Calculated properties

Calculations on orthorhombic Mn4Cr3V in Pmmm with r2SCAN yield a μ_0M_s of 0.28 T and a spin polarization at the Fermi level of 41 %.

With r2SCAN+rVV10, we obtain for triclinic CrLa6Ge2Se14 in P1 a μ_0M_s of 0.077 T.

Calculations on triclinic Cr2MgF12 in P-1 with r2SCAN+U+rVV10 yield a μ_0M_s of 0.13 T.

With r2SCAN, we obtain for tetragonal Ru2EuGeAs in I4mm a μ_0M_s of 0.86 T and a spin polarization at the Fermi level of 42 %.

Calculations on monoclinic Ir4VNb3 in P2/m with r2SCAN yield a μ_0M_s of 0.074 T and a spin polarization at the Fermi level of 4 %.

Calculations on triclinic Co2Li6OF11 in P1 with r2SCAN+U yield a μ_0M_s of 0.058 T.

Calculations on Sr4Fe3MoO12 in P4/mmm with r2SCAN+U yield a μ_0M_s of 0.19 T.

With r2SCAN, we obtain for rhombohedral Fe8HfSc3 in R3m a μ_0M_s of 0.92 T and a spin polarization at the Fermi level of 18 %.

With r2SCAN, we obtain for orthorhombic Ru4Ta3Sc in Pmmm a μ_0M_s of 0.063 T and a spin polarization at the Fermi level of 53 %.

Calculations on triclinic C14H12CuN6O2S2 in P-1 with r2SCAN+rVV10 yield a μ_0M_s of 0.028 T.

With r2SCAN, we obtain for tetragonal Ga2InNi9 in P4/mmm a μ_0M_s of 0.23 T and a spin polarization at the Fermi level of -62 %.

With r2SCAN, we obtain for monoclinic TiAlCa2O6 in C2/m a μ_0M_s of 0.11 T and a spin polarization at the Fermi level of -92 %.